At the r²SCAN+rVV10 level, the coincidence interface of Ir(111) with Al-terminated α-Al2O3(0001) (3:1 surface unit cells, twist angle 30°, in-plane strain in Al$_{2}$O$_{3}$ of -1.1% and -1.1%) (remark: not checked against measurements; an idealized interface) shows a cleavage work within the iridium, leaving the interfacial iridium layer attached of 5.87 J m-2.
At the DFT (r2SCAN) level, the coincidence interface of Ir(111) with Ta-terminated WC-type TaN(0001) (16:13 surface unit cells, twist angle 13.9°, in-plane strain in TaN of 2.7% and 2.7%) (remark: not checked against measurements; an idealized interface; its electronic or magnetic state is unsure) shows a cleavage work within the iridium, leaving the interfacial iridium layer attached of 3.76 J m-2.
At the r²SCAN+rVV10 level, the coincidence interface of Ir(111) with Ti-terminated TiN(111) (matched at 16:13 surface cells, rotated by 13.9°, TiN strained by 0.8% and 0.8%) (remark: not checked against measurements; an idealized interface) shows a cleavage work within the iridium, leaving the interfacial iridium layer attached of 4.50 J m-2.
According to RPBE, the coincidence interface of Ir(111) with β-Si3N4(0001) (25:3 surface unit cells, twist angle 30°, in-plane strain in Si$_{3}$N$_{4}$ of 3.2% and 3.2%) (remark: not checked against measurements; an idealized interface) has a cleavage work within the iridium, leaving the interfacial iridium layer attached of 3.49 J m-2.
According to RPBE, the coherent interface of Ir(111) with Ru(0001) (heterointerface cell of 1:1 surface cells at 0°, Ru lattice strained to fit by 0.5% and 0.5%) (remark: not checked against measurements; an idealized interface) has a cleavage work within the iridium, leaving the interfacial iridium layer attached of 3.92 J m-2.
At the DFT (r2SCAN) level, the coincidence interface of Ir(111) with N-terminated wurtzite AlN(000-1) (matched at 4:3 surface cells, rotated by 30°, AlN strained by 1% and 1%) (remark: not checked against measurements; an idealized interface) shows a cleavage work within the iridium, leaving the interfacial iridium layer attached of 5.05 J m-2.